adsorbate-free Mo(110), surface Mo atom (bonded to 10 Mo, and to 5 C of the adsorbate; 0.3 Å above the adsorbate-free surface's top heavy atom) beside the adsorbed product of the step C5H5* → C5H4* + H* (earlier: Cp is adsorbed alone), surface concentration Γ = 0.89 nm⁻² / r2SCAN+rVV10 (remark: the product may have lower forms) / minimum Mo–Mo bond length 2.77 Å / length of the longest molybdenum–molybdenum bond 3.30 Å / closest Mo–C contact distance to the adsorbate 2.28 Å / Mo-C bond length to adsorbate (max) 2.34 Å